We ran r²SCAN+rVV10//rev-vdW-DF2 on HCO adsorbed on Mo(110) with an O precoverage of 10.7 nm⁻² (A = 1.12 nm²) (remark: the same calculation in rev-vdW-DF2 missed its lab check on clean surfaces; the layer has a lower arrangement that the search missed) and found that its formation energy referenced to gas-phase CH4, H2O and H2 is 0.68 eV and its change in adsorption energy relative to the clean surface (positive = weaker binding) is 0.43 eV.
When interstitial O in amorphous In-Ga-Zn-O with an In:Ga:Zn atomic ratio of 1:1:2 (at a site where it rests at charge 0 as a peroxide ion, with O bonded to Ga at 2.14 Å, Zn at 2.16 Å, In at 2.22 Å, and O bonded to Ga at 1.91 Å, Zn at 2.10 Å, Zn at 2.11 Å, Fermi level at the conduction band minimum, against ½O2) is calculated with r²SCAN (remark: a learned potential made the glass; not checked against measurements, and a related check on crystals missed; a single hole may be bound too weakly; one site in one model), the formation energy of the defect in the -1 charge state is 0.43 eV.